First-principles data

Q: What does transition-state theory on HSE06-D3(BJ)//r²SCAN+rVV10 give for the reaction N-H* + SiH3Me → N-SiH2Me* + H2 (SiH3Me = methylsilane) on amorphous Si2N2O substrate exposing 1.7 NH2, 3.4 OH and 3.4 NH sites per square nanometer (surface cell area 1.18 nm², p = 10 Pa) (remark: r2SCAN+rVV10 missed its lab check on sticking probabilities; its edge-sharing tetrahedra may be unusually reactive; one patch of a glass that a learned potential made; the slab has a lower form; with estimated vibrations)?
A: The log10 of the rate constant from the adsorbed state in s⁻¹ at 250 °C is -3.2.

Q: What does HSE06 ΔSCF on r²SCAN geometries give for an O atom (of a hydroxyl; neighbours Zn at 2.13 Å (which has 4 O), In at 2.19 Å (6 O), In at 2.20 Å (6 O); H at 1.010 Å; 1.01 Å from the defect) at interstitial H (charge +1; as a hydroxyl; nearest metals Zn at 2.4 Å, Zn at 2.6 Å, In at 2.6 Å, In at 2.8 Å and In at 3.0 Å) in amorphous ternary oxide containing indium and zinc in a mole ratio of 1 to 1 (remark: a learned potential made the glass; without the cell's charged background, about 0.2 eV higher per unit of positive charge)?
A: The O 1s core-level binding energy shift relative to the O average in the defect-free film is 1.41 eV.